compound; space group; case; method; remark; electron effective mass [m_e]; lab value
BaCu2O2; I4_1/amd; -1.5% biaxial strain in the (100) plane; DFT-r2SCAN; -; 0.36; -
MgSc2PbO6; P-6m2; -; DFT (LDA); -; 0.57; -
InAl4P2As3; R3m; +2% uniaxial strain along [0001]; LAK; -; 0.36; -
Al7P3Sb4; R3m; -; PW91; -; 0.16; -
ZrPtSe2Te2; -; sheet, +1.5% biaxial strain in its plane; DFT-PBEsol; -; 0.46; -
ZrTi3O8; C222; +2.4% shear strain between [100] and [010]; DFT-PBEsol; doubtful: the cells may differ in a second way, such as a distortion that only some of them made, so their differences needn't come from the stated change; 0.67; -
Zr2PtNiGe2; P-4m2; on the lattice of Ti2PtNiGe2; DFT-PBEsol; -; 0.72; -
24R-silicon carbide; R3m; at 4 GPa; DFT-PBE; -; 0.46; SiC (α, P63mc) at ambient pressure: electron mass 0.6 m_e (averaged effective mass)